Calculations on As(Ca) in cubic CaF2 with HSE06 (remark: this charge state isn't settled) yield a nearest-neighbor As-Ca distance (charge state -4) of 2.72 angstrom, a magnitude of the As displacement from its lattice site for defect charge -4 of 1.28 angstrom, a nearest-neighbor As-Ca distance (charge state -5) of 2.89 angstrom and a magnitude of the As displacement from its lattice site for defect charge -5 of 1.17 angstrom.